According to r2SCAN meta-GGA, a normal near-interface Si-Si bond with F introduced at the site in model 2 of the SiO2/Si(001) stack (distance from interface 1 into the Si: 1.9 Å) (remark: one site in one model; not checked against measurements) has a passivation energy relative to F2 molecules (negative if exothermic) with the Fermi level at Si midgap of -3.41 eV and a passivation reaction energy ΔEr (products minus reactants, HF source, 1/2 H2 by-product, EF at mid-gap of Si) of -0.59 eV.
At the HISS level, a near-interface Ga dangling bond (three N neighbours) with an extra F, SiO2 on GaN(1-100) (in the GaN, 0.6 Å away from interface 1) (remark: one site in one model; the site was built around H, so may be tight; a lower structure may be missing; not checked against measurements) shows a passivation energy referenced to molecular F2 (negative = exothermic, EF at mid-gap of GaN) of -3.34 eV and a passivation reaction energy (negative if exothermic) from HF, releasing 1/2 H2, Fermi level at mid-gap of GaN of -0.30 eV.
According to r²SCAN+rVV10, an O vacancy with 2 F atoms added near the interface between amorphous Al2O3 and monolayer MoS2 (distance from interface 1 into the amorphous Al2O3: 1.5 Å) (remark: one site in one model; includes a wider rearrangement of the stack; a lower structure may be missing; not checked against measurements) has an E_pass with F2 molecules, EF at midgap of monolayer MoS2, negative means exothermic of -7.82 eV and a passivation reaction energy (negative if exothermic) from 2 HF, releasing H2 (Fermi level at mid-gap of monolayer MoS2) of -2.19 eV.
According to HISS, V_O + F near the interface of o-Hf0.5Zr0.5O2(100) on amorphous Al2O3 (distance from interface 1 into the amorphous Al2O3: 0.0 Å) (remark: one site in one model; a lower structure may be missing; not checked against measurements) has a reaction energy of passivation, atoms exchanged with F2 molecules (negative if exothermic), EF at gap center of orthorhombic Hf0.5Zr0.5O2 of -4.51 eV and a passivation reaction energy (negative if exothermic) from HF, releasing 1/2 H2 (Fermi level at mid-gap of orthorhombic Hf0.5Zr0.5O2) of -1.47 eV.